Calculated properties

According to DFT (LDA), the AbA BaB AcA BaB AbA polytype of 5-layer WS2 (atomic planes listed from the bottom, A/B/C for anions and a/b/c for cations) (remark: not checked against measurements) has an absolute VBM position (referenced to the vacuum above) of -5.247 eV and an E_CBM − E_vac (top side) of -4.309 eV.

At the HSE06 on r2SCAN+rVV10 geometries level, a MoSe2/WSe2/MoSe2 sandwich structure in the AbA/BcB/CaC configuration (bottom/middle/top) (anion positions in capital letters, lowest plane first, strained to remove the lattice mismatch) (remark: not checked against measurements) shows a Γ-point valence band edge referenced to the upper vacuum level of -5.420 eV, a layer-resolved VBM weight (layer 1, numbered bottom to top) of 14 %, a layer-resolved VBM weight (layer 2, numbered bottom to top) of 65 %, a layer-resolved VBM weight (layer 3, numbered bottom to top) of 20 %, an E_CBM(K) − E_vac (top side) of -3.899 eV and a layer-projected weight of the conduction band minimum (CBM) on layer 1 from the bottom of 100 %.

At the r2SCAN+rVV10 level, an R-stacked bilayer of trigonal prismatic WSe2 with the top-layer anions directly above the bottom-layer metal atoms (-2% equibiaxial strain, bottom-up stacking notation, uppercase anions) (remark: not checked against measurements) shows a vacuum-aligned VBM at K (upper-side vacuum) of -5.265 eV, a layer-resolved VBM weight (layer 1, numbered bottom to top) of 0.00 %, a layer-resolved VBM weight (layer 2, numbered bottom to top) of 100 %, a vacuum-aligned CBM at fractional position 0.55 along Γ→K (top-side vacuum reference) of -3.726 eV, a layer-projected weight of the conduction band minimum (CBM) on layer 1 from the bottom of 57 % and a layer-projected weight of the conduction band minimum (CBM) on layer 2 from the bottom of 43 %.

According to r2SCAN+rVV10, an antiparallel bilayer of MoS2 in AbA BaB stacking (atomic planes listed from the bottom, A/B/C for anions and a/b/c for cations) (remark: not checked against measurements) has a Γ-point valence band edge referenced to the upper vacuum level of -5.725 eV, a layer-resolved VBM weight (layer 1, numbered bottom to top) of 50 %, a layer-resolved VBM weight (layer 2, numbered bottom to top) of 50 %, an E_CBM(K) − E_vac (top side) of -4.382 eV, a layer-projected weight of the conduction band minimum (CBM) on layer 1 from the bottom of 50 % and a layer-projected weight of the conduction band minimum (CBM) on layer 2 from the bottom of 50 %.

At the HSE06 on r2SCAN+rVV10 geometries level, a parallel bilayer of InSe in AbbA BccB stacking (under a vertical pressure of 0.5 GPa, sites lettered from the bottom, anions in capitals) (remark: not checked against measurements) shows a top of the valence band at 0.17 of the distance from Γ to M referred to the vacuum level above of -6.116 eV, a layer-resolved VBM weight (layer 1, numbered bottom to top) of 51 %, a layer-resolved VBM weight (layer 2, numbered bottom to top) of 49 %, a conduction band minimum at Γ relative to the top vacuum level of -4.288 eV, a layer-projected weight of the conduction band minimum (CBM) on layer 1 from the bottom of 48 % and a layer-projected weight of the conduction band minimum (CBM) on layer 2 from the bottom of 52 %.

At the r2SCAN+rVV10 level, antiparallel bilayer SnS2 with AbC AcB stacking (+4% equibiaxial strain, bottom-up stacking notation, uppercase anions) (remark: not checked against measurements) shows an E_VBM − E_vac (top-side vacuum, k at 0.43 of Γ→K) of -7.071 eV, a layer-resolved VBM weight (layer 1, numbered bottom to top) of 50 %, a layer-resolved VBM weight (layer 2, numbered bottom to top) of 50 %, a conduction band minimum at M relative to the top vacuum level of -5.440 eV, a layer-projected weight of the conduction band minimum (CBM) on layer 1 from the bottom of 35 % and a layer-projected weight of the conduction band minimum (CBM) on layer 2 from the bottom of 65 %.

At the rev-vdW-DF2 with spin-orbit coupling level, monolayer WSe2 capped with one layer of H-MoSTe (inner S, central Mo, outer Te) in the AbA CbC arrangement (anion positions in capital letters, lowest plane first, strained to remove the lattice mismatch) (remark: not checked against measurements) shows a vacuum-aligned VBM at K (upper-side vacuum) of -3.808 eV, a layer-resolved VBM weight (layer 1, numbered bottom to top) of 99 %, a layer-resolved VBM weight (layer 2, numbered bottom to top) of 1 %, a vacuum-aligned CBM at fractional position 0.56 along Γ→K (top-side vacuum reference) of -3.527 eV, a layer-projected weight of the conduction band minimum (CBM) on layer 1 from the bottom of 2 % and a layer-projected weight of the conduction band minimum (CBM) on layer 2 from the bottom of 98 %.

According to optB86b-vdW, a 5-layer stack of BN in Ab Bc Ab Bc Ca stacking (atomic planes listed from the bottom, A/B/C for anions and a/b/c for cations) (remark: not checked against measurements) has an absolute VBM position (referenced to the vacuum above) of -5.722 eV and an E_CBM − E_vac (top side) of -1.529 eV.